Calculated properties

Crystal	Space group	Method	Remark	Result
LaPt₂Al intermetallic	P6₃/mmc	the RPA on formation and cohesion (on PBEsol's orbitals)	-	RPA energy of formation ΔE_f -1.10 eV per atom
LiMnVI₆ (lithium manganese vanadium iodide)	P312	r2SCAN+U+rVV10	the magnetic order is undecided	largest atom-resolved magnetic moment 4.60 Bohr magnetons; magnetisation μ_0M 0.28 T; magnetic energy difference ΔE = E_other − E_FM (lowest-energy other order) 0.0 meV per magnetic atom